DFT results

hexagonal LaCu2(0001)/cubic SrO(100), coincidence cell 2
functional: r²SCAN+rVV10 with HSE06 band edges
remark: this method failed a lab check: a barrier's change between two metals on one substrate
n-SBH: 1.44 eV
p-SBH: 3.33 eV

cubic NaF(100) on top of trigonal SrMg2As2(0001)
functional: r²SCAN+rVV10
W_sep: 0.486 J/m²
minimum atom–atom distance between film and substrate: 2.03 Å
interface dipole potential: -1.77 eV

cubic Fe(111) on top of rhombohedral Al2O3(0001)
functional: r²SCAN+rVV10
remark: this method failed a lab check: work of separation
W_sep: 1.80 J/m²

cubic NaI(100) on top of rhombohedral TlSbTe2(10-14)
functional: r²SCAN+rVV10
W_sep: 0.389 J/m²
minimum atom–atom distance between film and substrate: 3.19 Å
interface dipole potential: -0.147 eV

hexagonal Hf(10-11)/monoclinic B4C(010)
functional: r²SCAN+rVV10 with HSE06 band edges
remark: this method failed a lab check: a barrier's change between two metals on one substrate
n-SBH: 2.22 eV
p-SBH: 1.57 eV

trigonal La2O3(0001)/orthorhombic BaTiO3(100)
functional: r²SCAN+rVV10 with HSE06 band edges
valence band offset ΔEv (positive if lower in the substrate): -0.248 eV
conduction band offset ΔEc (positive if lower in the substrate): 1.51 eV

hexagonal AlN(10-10)/rhombohedral MgTiO3(10-14), coincidence cell 2
functional: r²SCAN+rVV10 with HSE06 band edges
valence band offset ΔEv (positive if lower in the substrate): 1.73 eV
conduction band offset ΔEc (positive if lower in the substrate): 2.10 eV

Tl on ZnS(110)
functional: r2SCAN
interfacial energy γ: 0.405 J/m²

Ti6SnO in P63/m
functional: r2SCAN
remark: the magnetic order is undecided
E(lowest non-FM order) − E(FM): -7 meV per magnetic atom

Ti10Sn2N5 in I4/mmm, no. 139
functional: r2SCAN
heat of formation: -1.3 eV/atom

film of Mo on CdSe(0001)
functional: r2SCAN
interfacial energy γ: 1.21 J/m²

rhombohedral Ni3C(01-12) on top of rhombohedral InF3(0001)
functional: r²SCAN+rVV10
remark: this method failed a lab check: work of separation
W_sep: 1.54 J/m²